Calculated properties

formula	space group	system	theory	remark	result
a-InGaO (In:Ga = 1:2)	-	Ga atom (bonded to 5 O at 1.83 to 2.12 Å), defect-free, melt-quenched sample 1	r2SCAN	such values missed their lab check; a learned potential made the glass	⁷¹Ga quadrupolar coupling constant C_Q -11.8 MHz; quadrupolar asymmetry 0.64
elementary step Ti(NH₂)Br* → Ti(NH)Br* + H* at the N/Ti-terminated (100) surface of TiN	-	-	r2SCAN+rVV10//rev-vdW-DF2	this method puts whole depositions too far uphill	reaction energy for separately adsorbed reactants and products 0.51 eV
diamond-cubic Ge	Fd-3m	vacancy of Ge next to a vacancy of Ge, at the measured lattice, charge -1, spin 1/2, about Cs symmetry, nucleus: Ge with 4 Ge at 2.45 to 2.50 Å, 2.5 Å from the atom with the most spin, mean of 2 alike, the higher in isotropic coupling's size of 2 such	HSE06	this charge is never the stable one; may be spin-contaminated; the isotropic part lacks core polarization	smallest-magnitude principal value of the ⁷³Ge hyperfine tensor -13.6 MHz; intermediate-magnitude principal value of the ⁷³Ge hyperfine tensor -14.3 MHz; principal component of A(⁷³Ge) with the largest absolute value -22.5 MHz
the reaction Al(CH3)* + H* → Al* + CH4* on W(110)	-	-	rev-vdW-DF2	this method puts whole depositions too far uphill	reaction energy for separately adsorbed reactants and products 0.79 eV
Mn segregated to the Σ3 (112)[11̄0] coherent twin STGB in body-centred cubic Mo	-	substitutional at Mo site, 1.37 solute atoms/nm²	r2SCAN	-	nearest-neighbor Mn-Mo distance (shortest) 2.70 angstrom; q_Bader(Mn solute) 0.21 e; dilation normal to the GB plane relative to the clean GB -0.02 angstrom
a-InGaZnO₄ functionalized with OH at 6.9 groups/nm²	-	N atom (bonded to 2 C and Hf, and to Ga of the surface) of intact adsorbed Hf(NMe2)4, coverage = 0.86/nm2	HSE06 ΔSCF on r2SCAN+rVV10 geometries	not checked against measurements; one small patch, and a learned potential made the glass; the surface is metastable, as it has a lower form	N 1s CLS vs. the N site with one Hf and 2 C as bonded neighbours in gas-phase TDMAHf 0.52 eV
amorphous HfF₄ model	-	reaction Hf* + F* + HI(g) → HfI* + HF(g) at a top Hf atom (originally bonded to 6 F), periodic surface cell, 1.39 nm² in area	r2SCAN+rVV10	not checked against measurements; one site of one small amorphous model	ligand-uptake reaction energy 0.30 eV
polar Pca2₁ ZrO₂ with cation-site fractions of 12.5% Sc and 12.5% Nb	-	no applied stress, Zr₂₄Sc₄Nb₄O₆₄ quasirandom supercell (one configuration), homogeneous reversal via polar-spacer layer interchange	r2SCAN+rVV10	not checked against measurements	ΔE(reversed − initial), same dopant site occupancy 2.8 meV per formula unit; Psp (half the switching charge along c) 54.2 μC cm⁻²
gaseous W(OMe)5	-	-	PBE0-D3(BJ)	-	shortest center-to-ligand W-O distance 1.854 angstrom; longest center-to-ligand W-O distance 1.936 angstrom; IAO charge on the central W 1.82 e; q(W) of the central atom from Bader analysis 2.80 e
β-Si₃N₄(0001) with F and NH coverages of 6.0 and 6.0 nm⁻², respectively	-	reaction Si* + F* + Si(CH3)3(OCH3)(g) → Si(OCH3)* + SiF(CH3)3(g) at a top Si atom (originally bonded to 3 N and 1 F), periodic surface cell, 1.50 nm² in area	rev-vdW-DF2//r2SCAN+rVV10	not checked against measurements	ligand-uptake reaction energy -0.14 eV
Si(100)-(2×1), with one OH and one H on each dimer, and every OH on the same side of the row	-	O atom (in C3H6O2; bonded to C, and to Si of the surface) of reacted EtCOOH (inserted into a surface Si-Si bond), coverage 0.85 per nm²	r2SCAN on r2SCAN+rVV10 geometries	other products may be lower	net Bader charge of the oxygen atom in the ground state -1.41 e; final-state partial charge on O from Bader analysis, including the charge of the core hole -0.82 e; adsorbate's uptake of Bader electrons in response to core ionisation (overstates the charge transfer) 0.31
anatase TiO₂ supercell of 8 formula units with 1 Ga and 1 Ta substituting for Ti	-	lowest-energy configuration found, relaxed to zero stress, space group P4̄2m	DD-PBE0 on r2SCAN+rVV10 geometries	not checked against measurements	computed band gap 3.71 eV
amorphous hydrogenated silicon nitride (SiN:H) with 20 atomic percent hydrogen (simulation cell Si₄₄N₆₂H₂₆)	-	reaction Si-H + HF → Si-F + H2 of one molecule with one Si-H bond, at one 1.47 Å bond picked as typical, with the attacked Si bonded to H at 1.47, N at 1.74, N at 1.75 and N at 1.77 Å, and the leaving H to 1 Si, with the molecule beside it, before it reacts	r2SCAN+rVV10	the glass is a bond-switching model	net charge on the attacked Si by Bader partitioning 2.98 e; Bader effective charge of the departing H atom -0.65 e; Bader charge q of the F from the incoming molecule -0.81 e; Bader charge on the transferred H atom 0.72 e
zinc-blende SiC (3C, F-43m) containing 4.5×10²⁰ Ge atoms/cm³ in place of 0.926% of the C atoms	-	non-SOC calculation, ordered array of neutral impurities, host at its undoped r2SCAN lattice constants	r2SCAN	not checked against measurements	number of mobile carriers per dopant in the bands of the host 0.00
orthorhombic LuCd₃	Cmcm, no. 63	DFT-r2SCAN optimised structure, c0 < a0 < b0	r2SCAN	-	specific Sharvin conductance, (001) plane 0.577 ×10¹⁵ S/m²; specific Sharvin conductance, (100) plane 0.392 ×10¹⁵ S/m²; specific Sharvin conductance, (010) plane 0.449 ×10¹⁵ S/m²; specific Sharvin conductance, (110) plane 0.402 ×10¹⁵ S/m²; specific Sharvin conductance, (101) plane 0.539 ×10¹⁵ S/m²; specific Sharvin conductance, (011) plane 0.566 ×10¹⁵ S/m²
monoclinic ZrO₂	-	point defect Li(Zr), M_tot = 0 μ_B at q = -1, M_tot = 1 μ_B at q = -2	DD-r2SCAN	one charge is never the lowest (negative U); one vibration describes it poorly; from an extrapolated curve; such barriers missed their lab check, and real ones can be far lower	classical thermal barrier for electron capture from the 1D configuration-coordinate model, starting charge state -1 0.02 eV; Marcus barrier height for electron trapping at the defect with charge -1 0.00 eV